Simulation summary

Compound; Space group; System; Method; Remark; Result
PbCd2Se3; P21/m; -; PET-OMat-S (machine-learned potential); -; formation enthalpy -0.5 eV/atom
CuInSi2O6; R3; -; DFT-LDA; doubtful: it includes the strain energy of another functional's geometry; formation enthalpy -2.4 eV/atom
La5As4Sb; I4/mmm; +1.5% biaxial strain in the (001) plane; WC; -; computed energy band gap 0.0 eV
C7H4NiO2S7; C2/c; at 2 GPa; HSE06+D3(BJ); -; average electron effective mass 2.80 m_0